DFT results

- Sc₂CoSiGe [C2/m]: GGA-PBEsol cell volume per atom 16.0 A^3/atom
- SrTl3 [Pm-3m], (111) surface, 11.3 Å film: GGA-PBEsol surface energy σ 0.49 J/m2
- SnGa₂O₄ [Ama2]: GGA-PBEsol calculated max. energy gap near E_F 2.940 eV, calculated energy gap between occupied and unoccupied states 2.940 eV
- ZnS [P3m1], Ta substituting for Zn (site 2 of 8), 1 in 24: GGA-PBEsol (remark: doubtful) substitutional energy 3.45 eV
- Pb₃Cd₂S₅ [C2/m], neutral Cd-on-Pb antisite defect (site 2 of 2), 30-atom supercell, elemental reference states: vdW-DF2 (remark: doubtful: it includes the strain energy of another functional's geometry) ΔE_f -0.16 eV
- SrCa₂O₃ [P-3m1], (10-10) face, 6.0-Å-thick slab: HSE06 ⟨d_NN⟩ 2.202 Å, slab thickness between the outermost nuclei 4.681 Å, smallest interatomic separation 2.134 Å
- YScNb₂O₈ [P2]: r²SCAN density 5.150 g/cm^3, ⟨d_NN⟩ 1.954 Å, a 5.006 Å, cell length b 5.587 Å, c lattice constant 5.172 Å, β (conventional cell) 93.74 deg
- Zr₄InN₂ [Cmcm]: r²SCAN a 3.432 Å, cell length b 11.42 Å, c lattice constant 11.83 Å
- HfNb₃WC₅ [R3m], Zr-on-Hf substitution, 1 out of 4: r²SCAN-L (remark: doubtful: the cells may differ in a second way, such as a distortion that only some of them made, so their differences needn't come from the stated change) electronic DOS in a window of about ±0.4 eV centered on the Fermi energy 0.340 states/eV per atom
- ordered In₀.₅GaAl₀.₅Se₃ [C2/c]: PET-OMat-S+D3(BJ) (machine-learned potential) (remark: doubtful: a label or description may not fit the structure that was computed) cell volume per atom 23.7 A^3/atom
- Pd₂In₃ [P-3m1]: HSE06 electronic DOS in a window of about ±0.4 eV centered on the Fermi energy 0.233 states/eV per atom
- Nb₂SiC [P6₃/mmc]: MS0 electronic DOS in a window of about ±0.4 eV centered on the Fermi energy 0.362 states/eV per atom
- Hf2Sb [I4/mmm], Cd substituting for Sb, 1 in 16: GGA-PBEsol substitutional energy 1.37 eV
- NbWSi2C4 [P3m1]: TM electronic DOS in a window of about ±0.4 eV centered on the Fermi energy 0.362 states/eV per atom
- YAl₃N₄ [Pm-3m]: TPSS (remark: doubtful: it includes the strain energy of another functional's geometry) ΔH_mix relative to YN (Fm-3m) and AlN (Fm-3m) 456.7 meV/atom
- Hf2AuSi2 [P4/mbm]: MACE-MPA-0 (machine-learned potential) formation energy per atom -0.61 eV per atom